DFT results

Calculations on the reaction O-H* + Ru(C6H6)(chd) → O-Ru(C6H6)(chd·H)* (Ru(C6H6)(chd) = (benzene)(1,3-cyclohexadiene)ruthenium) on amorphous HfO2 with 6.7 OH per nm² (1.19 nm² cell, gas at 10 Pa) with transition-state theory on rev-vdW-DF2//r²SCAN+rVV10 (remark: this method missed its lab check on sticking probabilities; a lower path may exist; one patch of a glass that a learned potential made) yield an Arrhenius parameter E_a for the rate constant from the adsorbed state at 250 °C of 1.17 eV, a log10 k_fwd (k_fwd in s⁻¹, adsorbed reactant) at 250 °C of 0.2, a base-10 logarithm of the reverse rate coefficient in s⁻¹ at 250 °C of 6.9 and a log10 of the forward turnover frequency in s⁻¹ at 250 °C, neglecting the reverse reaction of -4.7. With transition-state theory on rev-vdW-DF2//r²SCAN+rVV10, we obtain for the reaction Ru(PhEt)(Et-chd) → Ru(PhEt)* + Et-chd* (Ru(PhEt)(Et-chd) = (1-ethyl-1,4-cyclohexadiene)(ethylbenzene)ruthenium) at a full inhibitor layer of (dimethylamino)trimethylsilane (bound by SiMe3(NMe2) → SiC5H14N* + ½ H2; 1.9 per nm²), less one molecule per cell, on bare ruthenium(0001) (supercell area 1.57 nm², p_gas = 10 Pa) (remark: not checked against measurements; from a constrained structure, not a true saddle; the inhibitors move aside, over an unknown barrier; with estimated vibrations) an Arrhenius parameter E_a for the rate constant from the adsorbed state at 250 °C of 0.68 eV, a log10 k_fwd (k_fwd in s⁻¹, adsorbed reactant) at 250 °C of 6.6, a base-10 logarithm of the reverse rate coefficient in s⁻¹ at 250 °C of 6.9 and a log10 of the forward turnover frequency in s⁻¹ at 250 °C, neglecting the reverse reaction of 4.1. With transition-state theory on optB88-vdW//r²SCAN+rVV10, we obtain for the reaction Ru(EtCp)2 → C14H17Ru* + H* (by C-H scission, on the surface's metal atoms; Ru(EtCp)2 = bis(ethylcyclopentadienyl)ruthenium) at a full inhibitor layer of 1,2,4-triazole (bound by triazole → C2H2N3* + ½ H2; 5.6 per nm²) on clean TiN(100) (supercell area 1.78 nm², p_gas = 10 Pa) (remark: not checked against measurements; from a constrained structure, not a true saddle; with estimated vibrations) an Arrhenius parameter E_a for the rate constant from the adsorbed state at 250 °C of 3.61 eV, a log10 k_fwd (k_fwd in s⁻¹, adsorbed reactant) at 250 °C of -21.3 and a log10 of the reaction probability at 250 °C of -29.1. Calculations on the reaction O-H* + Ru(EtCp)2 → O-Ru(EtCp)* + EtCpH (Ru(EtCp)2 = bis(ethylcyclopentadienyl)ruthenium) at a full inhibitor layer of tris(dimethylamino)(methyl)silane (bound by SiMe(NMe2)3 + H* → SiC5H15N2* + C2H7N; 0.7 per nm²) on methylated a-SiO2 slab modeling SiOCH, bearing 2.8 Si-CH3 groups and 1.4 OH groups per nm² (supercell area 1.45 nm², p_gas = 10 Pa) with transition-state theory on optB88-vdW//r²SCAN+rVV10 (remark: not checked against measurements; one patch of a glass that a learned potential made; the slab may have a lower form; with estimated vibrations) yield an Arrhenius parameter E_a for the rate constant from the adsorbed state at 250 °C of 2.10 eV, a log10 k_fwd (k_fwd in s⁻¹, adsorbed reactant) at 250 °C of -7.0, a base-10 logarithm of the reverse rate coefficient in s⁻¹ at 250 °C of 7.5, an Arrhenius desorption energy E_des of the gaseous product, T = 250 °C of 1.47 eV, a log10 k in s⁻¹ for the product desorption step at 250 °C of 5.1 and a log10 of the reaction probability at 250 °C of -19.9. Calculations on the reaction Mo(NtBu)2(NMe2)2 → C12H29MoN4* + H* (by C-H scission; Mo(NtBu)2(NMe2)2 = bis(tert-butylimido)bis(dimethylamido)molybdenum) on bare tungsten(110) (supercell area 1.48 nm², p_gas = 10 Pa) with transition-state theory on rev-vdW-DF2//r²SCAN+rVV10 (remark: this method missed its lab check on sticking probabilities; with estimated vibrations) yield an Arrhenius parameter E_a for the rate constant from the adsorbed state at 250 °C of 0.27 eV, a log10 k_fwd (k_fwd in s⁻¹, adsorbed reactant) at 250 °C of 10.6, a base-10 logarithm of the reverse rate coefficient in s⁻¹ at 250 °C of 0.5 and a log10 of the reaction probability at 250 °C of 0.0. Calculations on the reaction O-H* + InMe3 → O-InMe2* + CH4 (InMe3 = trimethylindium) on a-Al2O3 with a surface OH coverage of 7.2 per nm² (supercell area 1.11 nm², p_gas = 10 Pa) with transition-state theory on HSE06-D3(BJ)//r²SCAN+rVV10 (remark: r2SCAN+rVV10 missed its lab check on sticking probabilities; includes a surface proton's move; one patch of a glass that a learned potential made; the slab has a lower form; with estimated vibrations) yield an Arrhenius parameter E_a for the rate constant from the adsorbed state at 250 °C of 0.42 eV and a log10 k_fwd (k_fwd in s⁻¹, adsorbed reactant) at 250 °C of 9.0. Calculations on the reaction N-H* + Ti(NMe2)4 → N-Ti(NMe2)3* + HNMe2 (Ti(NMe2)4 = tetrakis(dimethylamido)titanium) at a full inhibitor layer of acetic acid (bound by AcOH + NH2* → C2H3O2* + NH3; 4.3 per nm²), less one molecule per cell, on a-Si3N4 with an areal density of 4.3 per nm² for NH2 and 4.3 per nm² for NH (supercell area 1.16 nm², p_gas = 10 Pa) with transition-state theory on r²SCAN+rVV10 (remark: not checked against measurements; from a constrained structure, not a true saddle; its edge-sharing tetrahedra may be unusually reactive; one patch of a glass that a learned potential made; the slab has a lower form; with estimated vibrations) yield an Arrhenius parameter E_a for the rate constant from the adsorbed state at 250 °C of 0.88 eV, a log10 of the prefactor of the reaction from the adsorbed state in s⁻¹ at 250 °C of 10.9, a log10 k_fwd (k_fwd in s⁻¹, adsorbed reactant) at 250 °C of 2.4, a base-10 logarithm of the reverse rate coefficient in s⁻¹ at 250 °C of 9.5 and a log10 of the reaction probability at 250 °C of -9.1. Calculations on the reaction MoCl5 → MoCl4* + Cl* on bare copper(111) (supercell area 0.88 nm², p_gas = 10 Pa) with transition-state theory on r²SCAN+rVV10 (remark: this method missed its lab check on sticking probabilities) yield an Arrhenius parameter E_a for the rate constant from the adsorbed state at 250 °C of 0.26 eV, a log10 of the prefactor of the reaction from the adsorbed state in s⁻¹ at 250 °C of 12.7, a log10 k_fwd (k_fwd in s⁻¹, adsorbed reactant) at 250 °C of 10.1, a base-10 logarithm of the reverse rate coefficient in s⁻¹ at 250 °C of 7.1 and a log10 of the forward turnover frequency in s⁻¹ at 250 °C, neglecting the reverse reaction of 4.1.